Computed values

According to DFT-r2SCAN, hexagonal SnGe (tin germanide) [P6_3mc] has a density of states within about 0.2 eV of the Fermi energy of 0.019 states/eV per atom.
According to DFT-PBEsol, hexagonal CdZnPF [P-6m2] has a density of states within about 0.2 eV of the Fermi energy of 0.078 states/eV per atom.
At the DFT (LDA) level, a (100) film of Pt2Ni3 (about 8 Å thick ({211} on the underlying cubic axes), with Pd for the outermost Pt) shows a density of states within about 0.2 eV of the Fermi energy of 1.569 states/eV per atom, a spin polarization near the Fermi level of -69.64 % and a max. atomic spin moment ms of 0.802 μB.
At the DFT-PBE level, B1 scandium monoselenide shows a density of states within about 0.2 eV of the Fermi energy of 0.633 states/eV per atom and a mean magnitude of the group velocity on the Fermi surface of 6.331 10⁵ m/s.
At the DFT-PBE level, a (10-10)-oriented surface of trigonal Zr2CN [P-3m1] (d_slab = 11.2 Å) shows a density of states within about 0.2 eV of the Fermi energy of 0.538 states/eV per atom.
At the DFT-PBEsol level, the (110) surface of PtIn2 [Fm-3m] (6.8 Å film) shows a density of states within about 0.2 eV of the Fermi energy of 0.655 states/eV per atom.
At the DFT-PBE level, the (100) surface of HfTiB2 [Pmn21] (4.7 Å film) shows a density of states within about 0.2 eV of the Fermi energy of 0.842 states/eV per atom.
At the DFT (LDA) level, a (110)-oriented surface of cubic Li2ZnGe (lithium zinc germanide) [F-43m] (d_slab = 8.6 Å) shows a density of states within about 0.2 eV of the Fermi energy of 0.088 states/eV per atom.
According to DFT-r2SCAN, a (001)-oriented surface of delta′-dititanium nitride (d_slab = 4.4 Å) has a density of states within about 0.2 eV of the Fermi energy of 0.510 states/eV per atom.
According to DFT-PBE, Ta2VC3 [P-3m1] has a density of states within about 0.2 eV of the Fermi energy of 0.406 states/eV per atom, a Hill-averaged shear modulus GH of 204.6 GPa, an E_VRH of 502.9 GPa, a stiffness matrix element C11 of 572.9 GPa, a stiffness matrix element C12 of 157.4 GPa and a stiffness matrix element C13 of 199.1 GPa.
At the DFT-PBE level, a (11-20)-oriented surface of rhombohedral Si2CGe [R3m] (d_slab = 6.8 Å) shows a density of states within about 0.2 eV of the Fermi energy of 0.276 states/eV per atom.
At the DFT-r2SCAN level, Nb4CN2 [I4/mmm] shows a density of states within about 0.2 eV of the Fermi energy of 0.439 states/eV per atom.